the aqueous cleavage of the Zr-O bond of Zr(OH)3-OZr(OH)3 (a cluster model of ZrO2) by OH⁻ (no further explicit waters, etchant at 1 mol/L, hydrolysis) was studied in r²SCAN-D4/SMD//B3LYP-D4 (remark: this method missed its lab check; includes the metal's uptake of water; the metal may hold too few waters; with so few waters the separated reactants lie too high, so the etchant seems too reactive; forms with a further bridge, which can be much lower, were left out), where its Gibbs free energy of association of the separated reactants into the reactant complex at 25 °C equals -96.0 kJ mol⁻¹, its Gibbs energy of the activated complex for zirconium–oxygen bond rupture minus that of the isolated reactants at 25 °C equals -21.3 kJ mol⁻¹ and its G_rel of the product complex (25 °C, reference: infinitely separated reactants) equals -21.3 kJ mol⁻¹.
Within HISS + one-dimensional multiphonon theory with HSE06 coupling, an Ag dopant on a Ga site (Ag_Ga) in zinc-blende GaP (F-43m, #216) (total magnetic moment 3 μB for q = +1 and 2 μB for q = 0) (remark: the spin is unsure; such values missed their lab check badly, and real capture can be far faster) is found to have a hole capture cross-section σp at 300 K via direct multiphonon emission, defect charge q = 0 before capture of 2.1e-14 cm².